First-principles data

formula & symmetry & system & method & cell volume per atom [Å³/atom] \\
\hline
tetragonal ordered Ba0.5Sr0.5ZrO3 & #123 & +1.2% biaxial strain in the (001) plane & r2SCAN & 14.9 \\
NbW4 & Fmmm & - & PET-OMat-S (machine-learned potential) & 16.5 \\